Crystal; Symmetry; Case; Theory; Remark; Result
Mg3 Ni1; Pm-3m, no. 221; -; LDA (VWN); -; "average DOS within approximately ±0.2 eV of the Fermi level 0.425 states/eV per atom; average vF 7.504 10⁵ m/s"
Mo1 Se2; Pa-3, no. 205; -; LDA; -; "average DOS within approximately ±0.4 eV of the Fermi level 1.019 states/eV per atom; spin polarisation in the vicinity of the Fermi level -1.06 %; largest on-site spin moment 0.832 μ_B"
Li3 P1 S1 Se3; Cm, no. 8; -; PET-OMAD-S (machine-learned potential); -; lowest zone-centre optic mode frequency (negative when imaginary) 49.61 1/cm
Al2 Ga1 Mn1; P6_3/mmc, no. 194; parallel spins; LDA; -; magnetic moment per atom 0.23 μ_B/atom
Pb3 S2 Sn2 Te3; R3m, no. 160; -; HSE06; -; "unit cell dimension a 4.402 angstrom; lattice parameter c 54.32 angstrom; ρ_calc 7.138 g/cm^3; average nearest-neighbor distance 3.034 angstrom"
Au1 Na1 Se1; Cmcm, no. 63; -; PET-MAD-S 1.6 (machine-learned potential); -; cell volume per atom 25.4 Å³ per atom
NiPt5Cu4; P4/mmm; -; PBEsol; -; "C13 200.5 GPa; C33 258.6 GPa; C44 104.5 GPa; largest on-site spin moment 0.832 μ_B; Poisson's ratio (Hill) 0.351; polycrystalline P-wave velocity 4.532 km s⁻¹"
PbHgSe2; I-42d; -; LDA; without LO-TO splitting; highest phonon wavenumber at q = 0 (without LO–TO splitting) 176 1/cm
C8H8I4; P2_1/c, no. 14; +3% strain along [010], no Poisson relaxation; HSE06+D3(BJ); -; calculated energy band gap 3.52 eV
L12 Ni3Fe; Pm-3m; -; PBEsol; -; bulk modulus B0 225 GPa
Cu1 In12 Nb8 Ni3; R-3m, no. 166; -; BEEF-vdW; -; cell volume per atom 18.9 Å³ per atom
S1 Se1 Sn1; R3m, no. 160; in the unit cell of WSSe; r²SCAN+D3(BJ); -; average DOS within approximately ±0.2 eV of the Fermi level 0.372 states/eV per atom